With HSE06 on r2SCAN geometries, we obtain for a Ga atom (neighbours O at 1.83, 1.85 and 1.90 Å; nearest metal Ga at 3.12 Å; 1.83 Å from the defect) with the most spin in its sphere at an O vacancy (charge +1; the missing O was bonded to 1 Ga and 3 Zn; nearest metals Ga at 1.8 Å, Zn at 2.1 Å, Zn at 2.9 Å, Zn at 3.1 Å and Ga at 3.3 Å) in amorphous InGaZnO4 cooled from the melt at 3 K/ps (remark: a learned potential made the glass; it may ionize in a larger cell; this form is never the stable one in HSE06) a s-orbital spin population in the atom's PAW sphere of 0.120 electrons, a p-orbital spin population in the atom's PAW sphere of 0.118 electrons and a d contribution to the atomic spin moment inside the PAW sphere of 0.004 electrons.